Within r2SCAN+D3(BJ), Ru on the vanadium site (7-fold site) in V$_5$S$_4$ (I4/m) (20% Ru doping) is found to have a density of states within about 0.4 eV of the Fermi level of 0.580 states/eV per atom. Within DFT (PBEsol), neutral Zr on the Zn site in Zr$_4$ZnGa (P4/mcc) (calculated in a cell of 24 atoms) (remark: doubtful: the average over energy may be far from the value at the Fermi level itself, and can even change the other way) is found to have a density of states within about 0.4 eV of the Fermi level of 1.022 states/eV per atom. Within DFT (r2SCAN), neutral Te on the P site in La$_6$GeP$_2$Te$_3$ (P$\bar{1}$) (calculated in a cell of 36 atoms) (remark: doubtful: the average over energy may be far from the value at the Fermi level itself, and can even change the other way) is found to have a density of states within about 0.4 eV of the Fermi level of 0.383 states/eV per atom. Within HISS, neutral Ni on the Ag site in NiAgAl$_2$ (P4/mmm) (calculated in a cell of 32 atoms) is found to have a density of states within about 0.4 eV of the Fermi level of 0.211 states/eV per atom. Within DFT (PBEsol), YZr$_2$N$_3$ (I4/mmm) is found to have a density of states within about 0.4 eV of the Fermi level of 0.263 states/eV per atom. MnAuZn2 (I-4m2) was studied in DFT (PBEsol), where its density of states within about 0.4 eV of the Fermi level equals 0.397 states/eV per atom, its spin polarisation near the Fermi level equals -22.34 % and its largest spin moment on one atom equals 3.575 μB. Within r2SCAN+rVV10, B2 NiMn is found to have a density of states within about 0.4 eV of the Fermi level of 0.501 states/eV per atom, a spin polarisation near the Fermi level of -37.93 % and a largest spin moment on one atom of 3.833 μB. A neutral Se vacancy (next to 3 Mo) in NbMo$_3$S$_4$Se$_4$ (P$\bar{6}$m2) (calculated in a cell of 36 atoms) was studied in DFT (r2SCAN), where its density of states within about 0.4 eV of the Fermi level equals 0.266 states/eV per atom.